Calculated properties

1. tetragonal Mo₂FeB₂ (space group P4/mbm), substitutional Ga impurity at the B site, 1 in every 12 substituted: HSE06 hybrid DFT (remark: doubtful: it includes the strain energy of another functional's geometry) substitution energy 2.66 eV
2. triclinic InAlSe₂ (space group P-1), (010) facet, film 20.2 angstroms in thickness: r2SCAN meta-GGA electron affinity 3.92 eV